An N atom (in C6H18N3Si; bonded to 2 C and Si, and to Si of the surface; N-C 1.49 to 1.50 Å, N-Si 2.02 Å, N-surface Si 1.81 Å) of reacted SiH(NMe2)3 (split into C6H18N3Si (on N and Si) and H (on N)) on clean β-Si₃N₄(0001) surface (surface coverage 0.67 nm⁻²) was studied in PBEsol ΔSCF on r²SCAN+rVV10 geometries (remark: its lab check passed, but had no case like this; the surface is metastable, as it has a lower form; other products may be lower), where its N 1s binding energy (referenced to the vacuum level of the adsorbate-free surface, calibrated to one measured line) equals 405.71 eV and its N 1s binding energy shift relative to the substrate peak equals 2.89 eV.
Within HSE06 ΔSCF on r²SCAN+rVV10 geometries, an N atom (in C6H18HfN3; bonded to 2 C and Hf; one of 2 alike) of the adsorbed product of the step O-H* + Hf(NMe2)4 → O-Hf(NMe2)3* + HNMe2 on monoclinic ZrO₂(001) hydroxylated to 7.5 bridged OH groups/nm² (surface coverage 0.93 nm⁻²) (remark: its lab check passed, but had no case like this; the product may have lower forms) is found to have a N 1s binding energy (referenced to the vacuum level of the adsorbate-free surface, calibrated to one measured line) of 402.33 eV.
Within PBEsol ΔSCF on r²SCAN+rVV10 geometries, an N atom (bonded to 2 C and Hf, and to Al of the surface; one of 2 alike) of intact adsorbed Hf(NMe2)4 on F/AlN(0001) at θ = 0.75 F per surface Al (surface coverage 1.00 nm⁻²) (remark: its lab check passed, but had no case like this; the slab has an unscreened polarization field; partly dissociated, with a bond stretched by over 18%; the slab's own field lowers the top's lines by roughly 0.55 eV against the substrate's; a bond of the surface opens) is found to have a N 1s binding energy (referenced to the vacuum level of the adsorbate-free surface, calibrated to one measured line) of 404.74 eV and a N 1s binding energy shift relative to the substrate peak of 1.27 eV.
Within r²SCAN ΔSCF on r²SCAN+rVV10 geometries, an N atom (bonded to 2 C and Al) of intact adsorbed Al(NMe2)3 on H-covered Ru(0001) (θ = 1 ML, fcc sites) (surface coverage 0.99 nm⁻²) (remark: its lab check passed, but had no case like this; a bond of the surface opens; the hole is probably overscreened in this small cell) is found to have a N 1s core-level binding energy (CLBE, Fermi-level reference, aligned to one measured peak) of 397.26 eV.
Within r²SCAN ΔSCF on r²SCAN+rVV10 geometries, an N atom (in C6H18N3Ti; bonded to 2 C and Ti; one of 2 alike) of the adsorbed product of the step Ti(NMe2)4 → Ti(NMe2)3* + NMe2* on bare (100)-oriented germanium surface with asymmetric dimers in a primitive (2×2) pattern (surface coverage 0.78 nm⁻²) (remark: its lab check passed, but had no case like this; the product may have lower forms) is found to have a N 1s binding energy (referenced to the vacuum level of the adsorbate-free surface, calibrated to one measured line) of 403.16 eV.
Within PBEsol ΔSCF on r²SCAN+rVV10 geometries, an N atom (bonded to H and 2 Si) of intact adsorbed SiMe3(NHSiMe3) on fluorinated monoclinic HfO₂(001) surface with 7.6 bridging F atoms per nm² (surface coverage 0.95 nm⁻²) (remark: its lab check passed, but had no case like this; one of several forms of this termination; the surface is metastable, as it has a lower form) is found to have a N 1s binding energy (referenced to the vacuum level of the adsorbate-free surface, calibrated to one measured line) of 403.19 eV.
A surface N atom (bonded to 5 Ti, and to C of the adsorbate; level with the adsorbate-free surface's top heavy atom) beside intact adsorbed COS on bare TiN(100) (coverage 0.86 per nm²) was studied in RPBE ΔSCF on r²SCAN+rVV10 geometries (remark: its lab check passed, but had no case like this), where its N 1s core-level binding energy (CLBE, Fermi-level reference, aligned to one measured peak) equals 397.89 eV and its N 1s binding energy shift relative to the substrate peak equals 0.67 eV.
Within PBEsol ΔSCF on r²SCAN+rVV10 geometries, an N atom (bonded to 2 C and Si, and to Cu of the surface) of intact adsorbed SiH3(NMe2) on clean Cu(111) (surface coverage 1.14 nm⁻²) (remark: its lab check passed, but had no case like this) is found to have a N 1s core-level binding energy (CLBE, Fermi-level reference, aligned to one measured peak) of 399.07 eV.